Computed values

Crystal & Case & Theory & Remark & Tungsten 4f7/2 electron binding energy below the Fermi level after calibration against a single experimental peak [eV] & W 4f7/2 binding energy shift relative to the substrate peak [eV] \\
\hline
adsorbate-free W (110) facet & surface W atom (bonded to 10 W, and to Cl of the adsorbate; 0.1 Å above the adsorbate-free surface's top heavy atom) beside intact adsorbed SiMe3Cl, coverage 0.88 per nm² & RPBE ΔSCF on r²SCAN+rVV10 geometries & its lab check passed, but had no case like this; at best metastable, as a reacted form is lower & 31.28 & -0.11 \\